DFT results

- pair of bare Ru(0001) and, as its reference, amorphous SiO2 with 4.1 OH/nm², initial uptake of tricarbonyl(2,3-dimethylbutadiene)ruthenium after the inhibitor butylphosphonic acid (100 Pa; a full layer wherever it stays), partial pressure of the precursor: 10 Pa: transition-state theory on optB88-vdW//r2SCAN+rVV10 (no better than guessing on published processes) (remark: r2SCAN+rVV10 missed its lab check on sticking probabilities; first steps on ideal surfaces, not a film's selectivity; one patch of a glass that a learned potential made; the slab has a lower form; this approach missed its lab check on selectivity; uptake on Ru(0001) is rough; uptake on SiO2 may be too high) decadic logarithm of the uptake rate ratio r(Ru(0001))/r(SiO2) at 150 °C -54.1, decadic logarithm of the uptake rate ratio r(Ru(0001))/r(SiO2) at 250 °C -44.1